1. H_i in amorphous SnO2, 156-atom sample no. 2: HSE06 + transition-state theory with r2SCAN prefactors (remark: a learned potential made the glass; the activation energy is too high, to judge by measurements on In-Ga-Zn oxides) effective activation energy of defect diffusion, charge state +1, 100 to 400 °C 1.61 eV, log10 D_0 (cm²/s), q = +1, 100–400 °C -0.7
2. H interstitial in amorphous In-Ti-O (In:Ti = 5:1), 155-atom sample no. 5: HSE06 + transition-state theory with r2SCAN prefactors (remark: a learned potential made the glass; the activation energy is too high, to judge by measurements on In-Ga-Zn oxides) effective activation energy of defect diffusion, charge state +1, 100 to 400 °C 1.28 eV, log10 D_0 (cm²/s), q = +1, 100–400 °C -0.8
3. H interstitial in amorphous In-W-O (In:W = 5:1), 165-atom sample no. 4: HSE06 + transition-state theory with r2SCAN prefactors (remark: a learned potential made the glass; the activation energy is too high, to judge by measurements on In-Ga-Zn oxides) effective activation energy of defect diffusion, charge state +1, 100 to 400 °C 1.30 eV, log10 D_0 (cm²/s), q = +1, 100–400 °C -1.6